[HSE06] RbErO2 (rubidium erbium oxide) [R-3m], conduction-band electrons: Seebeck coefficient at 300 K (doping 1e+18 per cm³) = -524 μV/K, Seebeck coefficient at 300 K (doping 1e+19 per cm³) = -328 μV/K, Seebeck coefficient at 300 K (doping 1e+20 per cm³) = -146 μV/K, Seebeck coefficient at 300 K (doping 1e+21 per cm³) = -42 μV/K
[r2SCAN + SOC] MgNaO7P2Rb [Cmc21], holes: Seebeck coefficient at 300 K (doping 1e+18 per cm³) = 747 μV/K, Seebeck coefficient at 300 K (doping 1e+19 per cm³) = 548 μV/K, Seebeck coefficient at 300 K (doping 1e+20 per cm³) = 349 μV/K, Seebeck coefficient at 300 K (doping 1e+21 per cm³) = 143 μV/K